We ran HSE06 on N on O's site with added H near the interface of amorphous HfO2 on amorphous In3GaZn2O8 (0.5 Å into the amorphous In3GaZn2O8 from interface 1) (remark: one site in one model; the passivant doesn't stay bonded at the defect; not checked against measurements) and found that its binding energy (positive if bound) relative to a free H atom (charge +1 before and after) is 3.76 eV.
When N on Si's site with added H near the interface of pseudomorphic Si0.5Ge0.5 on Si(001) (3.1 Å from interface 1 on the Si side) is calculated with r2SCAN (remark: one site in one model; not checked against measurements), the binding energy (positive if bound) relative to a free H atom (charge 0 before and after) is 2.93 eV, the binding energy (positive if bound) relative to a free H atom (Fermi level at the VBM of Si0.5Ge0.5) is 2.93 eV, the binding energy (positive if bound) relative to a free H atom (Fermi level at mid-gap of Si0.5Ge0.5) is 2.89 eV and the binding energy (positive if bound) relative to a free H atom (Fermi level at the CBM of Si0.5Ge0.5) is 2.69 eV.
When an undercoordinated C site (three Si neighbors, one dangling bond) to which H has been added near the boundary between SiO₂ and the polar planes of 4H-SiC (model 4) (0.9 Å deep in 4H-SiC, interface 2, C-face (0001̄) 4H-SiC/SiO₂) is calculated with HSE06 (remark: one site in one model; a lower structure may be missing; this method missed its lab check), the binding energy (positive if bound) relative to a free H atom (charge 0 before and after) is 4.37 eV, the binding energy (positive if bound) relative to a free H atom (Fermi level at the VBM of 4H-SiC) is 4.37 eV, the binding energy (positive if bound) relative to a free H atom (Fermi level at mid-gap of 4H-SiC) is 4.37 eV and the binding energy (positive if bound) relative to a free H atom (Fermi level at the CBM of 4H-SiC) is 2.94 eV.
When an N dangling bond (backed by two Si) with added H near the interface of Si3N4 on the polar faces of GaN (5.3 Å into the amorphous Si3N4 from interface 1, the Ga face, (0001), of GaN against Si3N4) is calculated with HSE06 (remark: one site in one model; a lower structure may be missing; a form with H as a separate proton is probably lower; not checked against measurements), the binding energy (positive if bound) relative to a free H atom (charge 0 before and after) is 4.46 eV and the binding energy (positive if bound) relative to a free H atom (Fermi level at the VBM of GaN) is 2.64 eV.
When Ge_3≡Ge• + H near the GeO₂/Ge(110) interface (0.9 Å from interface 1 on the Ge side) is calculated with HISS (remark: one site in one model; a lower structure may be missing; not checked against measurements), the binding energy (positive if bound) relative to a free H atom (charge 0 before and after) is 3.19 eV, the binding energy (positive if bound) relative to a free H atom (Fermi level at the VBM of Ge) is 3.19 eV, the binding energy (positive if bound) relative to a free H atom (Fermi level at mid-gap of Ge) is 3.12 eV and the binding energy (positive if bound) relative to a free H atom (Fermi level at the CBM of Ge) is 2.65 eV.
When N_O with added H near the a-Al₂O₃/a-InGaZnO₄ interface (a-InGaZnO₄ side of interface 2, d = 0.6 Å) is calculated with HSE06 (remark: one site in one model; not checked against measurements), the binding energy (positive if bound) relative to a free H atom (charge 0 before and after) is 4.51 eV and the binding energy (positive if bound) relative to a free H atom (Fermi level at the CBM of amorphous InGaZnO4) is 4.15 eV.
We ran HISS on carbon in place of oxygen plus added hydrogen close to where amorphous Al₂O₃ meets the (001) surface of bixbyite-phase In₂O₃ (a-Al₂O₃ side of interface 1, d = 0.4 Å) (remark: one site in one model; includes a wider rearrangement of the stack; not checked against measurements) and found that its binding energy (positive if bound) relative to a free H atom (charge +3 before and after) is 3.22 eV, its binding energy (positive if bound) relative to a free H atom (charge +2 before and after) is 3.13 eV, its binding energy (positive if bound) relative to a free H atom (charge +1 before and after) is 3.02 eV and its binding energy (positive if bound) relative to a free H atom (charge 0 before and after) is 4.12 eV.
When an O vacancy with added H near the Al₂O₃/Al₀.₂₅Ga₀.₇₅N(0001) interface (interface 1 between Al₀.₂₅Ga₀.₇₅N (Ga face, (0001)) and amorphous Al₂O₃, 0.8 Å into the Al₂O₃) is calculated with HSE06 (remark: one site in one model; not checked against measurements), the binding energy (positive if bound) relative to a free H atom (charge +1 before and after) is 3.47 eV and the binding energy (positive if bound) relative to a free H atom (Fermi level at the CBM of Al0.25Ga0.75N) is 2.07 eV.
When an O dangling bond (backed by one Si) with added H near the interface of amorphous SiO2 on monolayer MoS2 (a-SiO₂ side of interface 1, d = 1.5 Å) is calculated with HSE06+D3(BJ) (remark: one site in one model; a lower structure may be missing; this method missed its lab check), the binding energy (positive if bound) relative to a free H atom (Fermi level at the VBM of monolayer MoS2) is 5.48 eV, the binding energy (positive if bound) relative to a free H atom (Fermi level at mid-gap of monolayer MoS2) is 4.42 eV and the binding energy (positive if bound) relative to a free H atom (Fermi level at the CBM of monolayer MoS2) is 3.36 eV.
When an N vacancy with added H near the interface of Si3N4 on Si(001) (2.1 Å into the amorphous Si3N4 from interface 1) is calculated with HISS (remark: one site in one model; a lower state of another sort isn't counted; includes a wider rearrangement of the stack; the defect moves or rebonds away from this site; not checked against measurements), the binding energy (positive if bound) relative to a free H atom (Fermi level at the VBM of Si) is 4.65 eV and the binding energy (positive if bound) relative to a free H atom (Fermi level at mid-gap of Si) is 5.36 eV.
When C_O with added H near the a-Al₂O₃/a-InGaZn₄O₇ interface (a-InGaZn₄O₇ side of interface 1, d = 6.6 Å) is calculated with HISS (remark: one site in one model; includes a wider rearrangement of the stack; the passivant doesn't stay bonded at the defect; not checked against measurements), the binding energy (positive if bound) relative to a free H atom (charge +2 before and after) is 1.71 eV, the binding energy (positive if bound) relative to a free H atom (charge +1 before and after) is 3.11 eV, the binding energy (positive if bound) relative to a free H atom (charge 0 before and after) is 2.90 eV and the binding energy (positive if bound) relative to a free H atom (charge -1 before and after) is 3.93 eV.
We ran HISS on the H-decorated O vacancy close to the interface of SiO₂ on Si(001) (0.3 Å from interface 1 on the Si side) (remark: one site in one model; not checked against measurements) and found that its binding energy (positive if bound) relative to a free H atom (charge +1 before and after) is 4.85 eV, its binding energy (positive if bound) relative to a free H atom (Fermi level at the VBM of Si) is 2.10 eV, its binding energy (positive if bound) relative to a free H atom (Fermi level at mid-gap of Si) is 1.40 eV and its binding energy (positive if bound) relative to a free H atom (Fermi level at the CBM of Si) is 1.28 eV.
When F on N's site with added H near the interface of SiO2 on the polar faces of GaN (3.2 Å into the GaN from its (0001) gallium-face interface with SiO₂ (interface 1)) is calculated with HSE06 (remark: one site in one model; not checked against measurements), the binding energy (positive if bound) relative to a free H atom (Fermi level at mid-gap of GaN) is 1.60 eV and the binding energy (positive if bound) relative to a free H atom (Fermi level at the CBM of GaN) is 1.82 eV.
When an As vacancy plus H close to the interface between Al₂O₃ and the cation-terminated (001) face of In₀.₅Ga₀.₅As (2.0 Å inside In₀.₅Ga₀.₅As from interface 1, the cation-terminated top In₀.₅Ga₀.₅As (001) surface capped by Al₂O₃) is calculated with r2SCAN (remark: one site in one model; includes a wider rearrangement of the stack; not checked against measurements), the binding energy (positive if bound) relative to a free H atom (charge 0 before and after) is 2.64 eV, the binding energy (positive if bound) relative to a free H atom (Fermi level at the VBM of In0.5Ga0.5As) is 2.21 eV, the binding energy (positive if bound) relative to a free H atom (Fermi level at mid-gap of In0.5Ga0.5As) is 2.31 eV and the binding energy (positive if bound) relative to a free H atom (Fermi level at the CBM of In0.5Ga0.5As) is 2.40 eV.
We ran HSE06 on a V_Si–H complex near the interface of Si₂N₂O on Si(001) (3.5 Å from interface 1 on the Si side) (remark: one site in one model; not checked against measurements) and found that its binding energy (positive if bound) relative to a free H atom (charge -2 before and after) is 3.26 eV and its binding energy (positive if bound) relative to a free H atom (Fermi level at the CBM of Si) is 3.26 eV.
We ran HSE06+D3(BJ) on an O dangling bond (backed by one Al) with added H near the interface of amorphous Al2O3 on monolayer MoS2 (0.3 Å into the amorphous Al2O3 from interface 2) (remark: one site in one model; a nearby site is lower; a lower state of another sort isn't counted; includes a wider rearrangement of the stack; a lower structure may be missing; not checked against measurements) and found that its binding energy (positive if bound) relative to a free H atom (Fermi level at the CBM of monolayer MoS2) is 4.19 eV.